First-principles data

DFT (r2SCAN) gives LiScP2O7 in P21 a rms displacement at 298 K (P, a) of 0.074 Å, a rms displacement at 298 K (P, b) of 0.076 Å, a rms displacement at 298 K (P, c) of 0.075 Å, a rms displacement at 298 K (O, a) of 0.101 Å, a rms displacement at 298 K (O, b) of 0.096 Å and a rms displacement at 298 K (O, c) of 0.103 Å.

DFT (r2SCAN) predicts that orthorhombic dimanganese boride in Fddd has a rms displacement at 298 K (Mn, a) of 0.052 Å, a rms displacement at 298 K (Mn, b) of 0.052 Å, a rms displacement at 298 K (Mn, c) of 0.054 Å, a rms displacement at 298 K (B, a) of 0.068 Å, a rms displacement at 298 K (B, b) of 0.081 Å and a rms displacement at 298 K (B, c) of 0.062 Å.

r2SCAN+U gives Ba2CrWO6 in I4/mmm a rms displacement at 298 K (Ba, c) of 0.090 Å, a rms displacement at 298 K (Ba, perpendicular to c) of 0.078 Å, a rms displacement at 298 K (Cr, c) of 0.093 Å, a rms displacement at 298 K (Cr, perpendicular to c) of 0.059 Å, a rms displacement at 298 K (W, c) of 0.062 Å and a rms displacement at 298 K (W, perpendicular to c) of 0.055 Å.

DFT (r2SCAN) gives Cs3AuSi4 in Pmmn a rms displacement at 298 K (Si, a) of 0.158 Å, a rms displacement at 298 K (Si, b) of 0.156 Å and a rms displacement at 298 K (Si, c) of 0.111 Å.

DFT (r2SCAN) predicts that LaY7O12 in C2/c has a rms displacement at 298 K (O, a) of 0.077 Å, a rms displacement at 298 K (O, b) of 0.077 Å and a rms displacement at 298 K (O, c) of 0.077 Å.

r2SCAN+U predicts that Ba3Fe2TeO9 in P63mc has a rms displacement at 298 K (Ba, c) of 0.087 Å, a rms displacement at 298 K (Ba, perpendicular to c) of 0.079 Å, a rms displacement at 298 K (Fe, c) of 0.066 Å, a rms displacement at 298 K (Fe, perpendicular to c) of 0.070 Å, a rms displacement at 298 K (Te, c) of 0.057 Å and a rms displacement at 298 K (Te, perpendicular to c) of 0.060 Å.

DFT (r2SCAN) gives CaAl2S4 (calcium thioaluminate) in Cccm a rms displacement at 298 K (Ca, a) of 0.135 Å, a rms displacement at 298 K (Ca, b) of 0.117 Å, a rms displacement at 298 K (Ca, c) of 0.111 Å, a rms displacement at 298 K (Al, a) of 0.077 Å, a rms displacement at 298 K (Al, b) of 0.103 Å and a rms displacement at 298 K (Al, c) of 0.104 Å.

r2SCAN+U predicts that Na2Co(HPO3)2 in P212121 has a rms displacement at 298 K (O, a) of 0.125 Å, a rms displacement at 298 K (O, b) of 0.124 Å and a rms displacement at 298 K (O, c) of 0.115 Å.